DFT results

Q: What does r²SCAN give for MgWMo2N6 (R3m)?
A: The density is 8.42 g/cm3, the energy relative to the most stable decomposition products is 34 meV/atom and the cohesion energy is 5.63 eV per atom.

Task: estimate the r²SCAN result for Cu(BF4)F (P21/c).
Answer: density 3.20 g/cm3, energy relative to the most stable decomposition products 19 meV/atom and cohesion energy 4.58 eV per atom

Task: estimate the r2SCAN+U result for CsNiO2 (Cmce).
Answer: density 4.54 g/cm3 and energy relative to the most stable decomposition products 50 meV/atom

Q: What does r2SCAN+rVV10 give for ZnGa10Al2As2Se13 (Cm)?
A: The density is 4.91 g/cm3, the energy relative to the most stable decomposition products is 23 meV/atom and the cohesion energy is 3.58 eV per atom.